Calculated properties

Crystal	Symmetry	System	Theory	Remark	Result	expt.
Cu₃AsS₄	P4̄3m	+3% (111) biaxial strain	r2SCAN+SOC	-	N(E) within ~0.2 eV of E_F 0.368 states/eV per atom; strain energy per atom 14.13 meV atom⁻¹; mean in-plane stress σ_∥ (positive = tensile) 3.842 GPa	-
zinc-blende boron phosphide	F4̄3m	-	r2SCAN+D3(BJ)-ATM	-	static dielectric constant 8.8	static permittivity 11 (cubic, 298 K)
MnNiPtAl	F-43m	-	r2SCAN+rVV10	-	mean atomic volume 13.3 Å³ per atom	-
Nb₅Pb	Cmmm	-	PET-OMAD-S (machine-learned potential)	-	mean atomic volume 18.4 Å³ per atom	-
YTiRuAg	P4mm	-	vdW-DF2	-	N(E) within ~0.2 eV of E_F 1.031 states/eV per atom; average Fermi velocity 2.625 10⁵ m/s	-
zinc hexafluorotitanate	R3̄	-	DFT (PBEsol)	doubtful: two programs disagree under PBEsol	directionally averaged lattice thermal conductivity κ_L at 300 K 2.201 W/m·K; in-plane (⊥ c) lattice thermal conductivity at 300 K 2.066 W/m·K; lattice thermal conductivity in the c direction at 300 K 2.471 W/m·K; average lattice thermal conductivity of the isotopically pure crystal at 300 K 2.204 W/m·K	-
chalcopyrite LiInSe2	I-42d	-	r2SCAN meta-GGA	without LO-TO splitting	highest phonon wavenumber at q = 0 (without LO–TO splitting) 344 cm^-1	-
CaRh₂GaGe	I4mm	-	HSE06 hybrid DFT	-	heat of formation -0.91 eV atom⁻¹	-